DFT results

| Crystal | System | Functional | Remark | Result |
|---|---|---|---|---|
| hydroxylated α-Al2O3(0001) slab bearing 15.3 bridging OH per square nanometer of surface | band of the Al-O stretch of OH bonded to two Al and Hf (mixed with the motion of the slab's own bonds; skeletal bend at Al bonded to six O; one mode per cell) at the reacting site before the step O-HfCl3* + H2O → O-HfCl2(OH)* + HCl (earlier: HfCl4 binds at O-H and loses Cl as HCl), computational cell 1.4 nm² in area | r2SCAN+rVV10 | less sure, as it couples to atoms that were held | share of the named motion in the band 36 % |
| cassiterite (O2Sn) | O vacancy adjacent to a Sn vacancy, charge -1, spin 1/2, about C1 symmetry, nucleus: O with 2 Sn at 2.07 to 2.09 Å, with the most spin | HSE | - | net p spin on the atom (in its PAW sphere) 0.727 electrons |